Calculated properties

DFT-r2SCAN gives Σ3 (112)[1-10] symmetric tilt grain boundary of CsCl-structured RuAl with substitutional W on Al sites (GB solute coverage = 4.59 atoms nm⁻²) a minimum W-Ru distance of 2.57 Å, a minimum W-Al distance of 3.01 Å, a Bader-analysis charge state of the tungsten solute (negative = electrons gained) of 0.82 e and an expansion normal to the boundary relative to the clean boundary of 0.10 Å.
DFT-r2SCAN gives W at the (10-12)[1-210] symmetric tilt boundary in hexagonal close-packed Ru (substitutional solute on the Ru site, 2.92 atoms nm⁻²) a minimum W-Ru distance of 2.59 Å, a Bader-analysis charge state of the tungsten solute (negative = electrons gained) of 0.88 e and an expansion normal to the boundary relative to the clean boundary of 0.02 Å.